First-principles data

PBEsol predicts that the (001) surface of tetragonal WSi2 [I4/mmm] (3.9 Å film) has a mean nearest-neighbor separation of 2.515 angstrom, a film thickness measured between the outermost atomic centers of 2.482 angstrom and a minimum nearest-neighbour distance of 2.481 angstrom. PBE+D3(BJ) gives a sheet of InGaSe2 [Cm] (1 layer) a calculated E_gap of 1.60 eV. PBEsol gives Sc2AlN3 [C2/c] a formation enthalpy of -1.75 eV per atom. PBEsol gives a Mn dopant on a Ru site in rhombohedral Ru2CoNiAl4 [R-3m] (1-in-8 replacement) an a-axis lattice constant of 4.109 angstrom, a c lattice constant of 20.11 angstrom, a ⟨dNN⟩ (dopant site, 8-fold coordination) of 2.480 angstrom and a ΔV_atom/V_atom of -0.666 %. r2SCAN predicts that monoclinic ordered Sc0.6Al0.4N [C2/m] (remark: doubtful) has an average electron effective mass of 0.35 mₑ. LDA predicts that a sheet of tetragonal CuSnO2 [P4mm] (2-layer slab) (remark: doubtful) has a work function Φ of 4.94 eV. r2SCAN+D3(BJ) predicts that monoclinic ordered HfS0.5SeTe0.5 [Pm] has a mean density of states in a window of roughly ±0.4 eV centred on EF of 0.057 states/eV per atom. HSE06 predicts that a sheet of rhombohedral GeSb2Se4 [R3m] (1L) has a calculated E_gap of 0.29 eV. PBEsol predicts that the (110) surface of L10 NiCu [P4/mmm] (10.5 Å thick film) (remark: doubtful) has a mean density of states in a window of roughly ±0.2 eV centred on EF of 1.374 states/eV per atom. MACE-MPA-0 (machine-learned potential) predicts that tetragonal Na2LaLuO4 [I-4m2] has a K0 of 93 GPa. PBEsol gives tetragonal ordered Ba0.5Sr0.5HfO3 [I-42m] a K0 of 163 GPa. PBE gives a C dopant on an As site in trigonal Ga2AlP2As [P3m1] (1-in-4 replacement) (remark: doubtful) a total spin magnetic moment of the cell of 0.197 μB and a highest spin moment of any atom of 0.020 μB. r2SCAN gives the neutral Sb vacancy in orthorhombic ordered AlP0.25As0.5Sb0.25 [Pmm2] (32-atom simulation cell, with respect to the elemental phases) an E_form of 3.22 eV. PBEsol gives the (10-10) surface of 2H-SiC [P63mc] (13.3 Å film, hydrogen-capped) a surface energy referenced to the bulk and molecular H2 of -0.002 J m-2. LDA predicts that the (100) surface of tetragonal zirconium(IV) oxide (9.1 Å thick film) has a valence band maximum below the vacuum level of 5.48 eV. r2SCAN+D3(BJ) gives a Sb dopant on a Mo site (site 2 of 4) in trigonal ordered MoS0.75Se0.75Te0.5 [P3m1] (x_Sb = 8.33%) a calculated highest occupied to lowest unoccupied eigenvalue gap of 0.000 eV. CHGNet 0.3.0 (machine-learned potential) gives the (010) surface of monoclinic MgZn2S3 [Cm] (5.7 Å thick film) a γ_surf of 0.41 J m-2. PBEsol gives trigonal PtNi2CuAl6 [P3m1] a mean density of states in a window of roughly ±0.2 eV centred on EF of 0.214 states/eV per atom. rigid-ion Morse (force field) gives the (100) surface of tetragonal ordered SrZr0.5Ti0.5O3 [I4/m] (11.4 Å thick film) a γ_surf of 1.73 J m-2. PBEsol gives a neutral In-on-Sb antisite in rhombohedral ordered In0.5Al0.5As0.75Sb0.25 [R3m] (32-atom simulation cell) a mean outward NN displacement Δr around the defect of -0.027 angstrom and a maximum host-atom displacement of 0.161 angstrom. r2SCAN gives the (11-20) surface of trigonal NiCuAl [P3m1] (4.0 Å thick film) a mean density of states in a window of roughly ±0.2 eV centred on EF of 0.700 states/eV per atom. PBE gives the neutral N self-interstitial in monoclinic Ge2SiN4 [Cc] (28-atom simulation cell) (remark: doubtful) a highest spin moment of any atom of 0.175 μB. PBEsol gives a P dopant on a Se site in rhombohedral PbCdSeTe [R3m] (1-in-7 replacement) a ΔE_sub of 1.39 eV. r2SCAN+D3(BJ) predicts that a sheet of trigonal WSeTe [P-3m1] (4-layer slab) has a mean nearest-neighbor separation of 2.601 angstrom, a separation of the outermost nuclei along the surface normal of 23.76 angstrom and an average interlayer spacing of 6.737 angstrom. r2SCAN predicts that a neutral Si vacancy (site 11 of 11) in GeSi11 [Cm] (36-atom cell) (remark: doubtful) has a total spin magnetic moment of the cell of 0.499 μB and a highest spin moment of any atom of 0.145 μB. r2SCAN predicts that the (110) surface of monoclinic Cd2Sn3O8 [C2/m] (10.9 Å thick film) has a calculated direct band gap of 1.526 eV. r2SCAN gives monoclinic zirconium disilicide [C2/c] a mean density of states in a window of roughly ±0.4 eV centred on EF of 0.227 states/eV per atom. revPBE predicts that the (110) surface of orthorhombic TiCoCu2 [Pmmm] (8.7 Å thick film) (remark: doubtful) has a net spin moment of 0.10 μ_B/atom. PBE gives the neutral As vacancy (next to 1 Al and 3 Ga) in trigonal ordered Ga0.5Al0.5As [P3m1] (biaxially strained by +2.4% in the (0001) plane, supercell of 32 atoms, pure-element chemical potentials) an E_form of 3.06 eV. LDA gives the (110) surface of SC16 GaAs [Pa-3] (12.2 Å film) a valence band maximum below the vacuum level of 4.80 eV. As measured, GaAs (F-43m) has an ionisation energy of 5.49 eV ((110) face, photothreshold). PBE gives the neutral Te vacancy (site 2 of 4) in a sheet of Sb4AsTe4Br (20-atom simulation cell) (remark: doubtful) a valence band maximum below the vacuum level of 5.09 eV. PBE predicts that an Al dopant on a Ge site (site 1 of 2) in monoclinic ordered Sn1.5Ge1.5N4 [C2] (1-in-6 replacement) has a total spin magnetic moment of the cell of 1 μB and a highest spin moment of any atom of 0.146 μB.